Calculated properties

Calculations on AlF on Al-terminated D0₂₃-ZrAl₃(110) with detailed balance with unit sticking on r2SCAN+rVV10//rev-vdW-DF2 (remark: the same calculation in rev-vdW-DF2 missed its lab check on binding energies) yield a log10 of the desorption rate constant in s⁻¹ at 200 °C of -6.7, a log10 of the desorption rate constant in s⁻¹ at 300 °C of -2.9 and a log10 of the desorption rate constant in s⁻¹ at 400 °C of -0.2.
Calculations on RuF₄ on Al/Ru-terminated RuAl(110) with detailed balance with unit sticking on r2SCAN+rVV10//rev-vdW-DF2 (remark: the same calculation in rev-vdW-DF2 missed its lab check on binding energies; the energy of spin polarization is rev-vdW-DF2's; some starts fell apart, so it may be short-lived; the slab's lower magnetic state isn't used) yield a log10 of the desorption rate constant in s⁻¹ at 200 °C of -34.9, a log10 of the desorption rate constant in s⁻¹ at 300 °C of -25.5 and a log10 of the desorption rate constant in s⁻¹ at 400 °C of -19.0.